oxygen vacancy (V_O) in low-density amorphous InGaZnO$_4$ (ρ = 5.53 g/cm³), mean value over the sites by DD-PBE0 (remark: a learned potential made the glass; may be too deep; leaves out levels buried in the valence band, so may be too shallow; some of its traps are shallow in r2SCAN, and may ionise in a larger cell) → filled Kohn-Sham defect level relative to the conduction band minimum (charge 0) -2.33 eV
hydrogen-occupied oxygen vacancy (one H) in a-In-Ga-Zn-O, metal atomic ratio In:Ga:Zn = 3:2:1, mean over the 4 sites having 2 In and 2 Ga as neighbours by hybrid DFT (HSE06) (remark: a learned potential made the glass; not checked against measurements; leaves out levels buried in the valence band; some of its traps are shallow in r2SCAN, and may ionise in a larger cell) → filled Kohn-Sham defect level relative to the conduction band minimum (charge -1) -0.91 eV